{"compound": "gaseous Ga(NHMe)", "system": "name: (methylamido)gallium", "method": "G0W0@ωB97X-D3(BJ)//ωB97X-D3(BJ)", "remark": "not checked against measurements", "binding energy of the occupied level numbered 2 from the HOMO, degenerate sets counted once [eV]": 8.8, "binding energy of the occupied level numbered 3 from the HOMO, degenerate sets counted once [eV]": 13.0, "binding energy of the occupied level numbered 4 from the HOMO, degenerate sets counted once [eV]": 14.4, "binding energy of the occupied level numbered 5 from the HOMO, degenerate sets counted once [eV]": 14.7, "binding energy of the occupied level numbered 6 from the HOMO, degenerate sets counted once [eV]": 16.1, "binding energy of the occupied level numbered 7 from the HOMO, degenerate sets counted once [eV]": 21.3}
{"compound": "gaseous GaCl2(hfac)", "system": "name: dichloro(hexafluoroacetylacetonato)gallium", "method": "G0W0@ωB97X-D3(BJ)//ωB97X-D3(BJ)", "remark": "not checked against measurements", "binding energy of the occupied level numbered 2 from the HOMO, degenerate sets counted once [eV]": 11.9, "binding energy of the occupied level numbered 3 from the HOMO, degenerate sets counted once [eV]": 12.1, "binding energy of the occupied level numbered 4 from the HOMO, degenerate sets counted once [eV]": 12.2, "binding energy of the occupied level numbered 5 from the HOMO, degenerate sets counted once [eV]": 12.6, "binding energy of the occupied level numbered 6 from the HOMO, degenerate sets counted once [eV]": 13.3, "binding energy of the occupied level numbered 7 from the HOMO, degenerate sets counted once [eV]": 13.7}
{"compound": "gaseous TeBr4", "system": "name: tellurium tetrabromide", "method": "G0W0@ωB97X-D3(BJ)//ωB97X-D3(BJ)", "remark": "not checked against measurements", "binding energy of the occupied level numbered 2 from the HOMO, degenerate sets counted once [eV]": 10.2, "binding energy of the occupied level numbered 3 from the HOMO, degenerate sets counted once [eV]": 10.4, "binding energy of the occupied level numbered 4 from the HOMO, degenerate sets counted once [eV]": 11.6, "binding energy of the occupied level numbered 5 from the HOMO, degenerate sets counted once [eV]": 11.9, "binding energy of the occupied level numbered 6 from the HOMO, degenerate sets counted once [eV]": 12.2, "binding energy of the occupied level numbered 7 from the HOMO, degenerate sets counted once [eV]": 14.0}
{"compound": "gaseous Sb(iPr)Cl2", "system": "name: dichloro(isopropyl)antimony", "method": "G0W0@ωB97X-D3(BJ)//ωB97X-D3(BJ)", "remark": "not checked against measurements", "binding energy of the occupied level numbered 2 from the HOMO, degenerate sets counted once [eV]": 11.3, "binding energy of the occupied level numbered 3 from the HOMO, degenerate sets counted once [eV]": 11.6, "binding energy of the occupied level numbered 4 from the HOMO, degenerate sets counted once [eV]": 12.1, "binding energy of the occupied level numbered 5 from the HOMO, degenerate sets counted once [eV]": 12.4, "binding energy of the occupied level numbered 6 from the HOMO, degenerate sets counted once [eV]": 12.8, "binding energy of the occupied level numbered 7 from the HOMO, degenerate sets counted once [eV]": 13.4}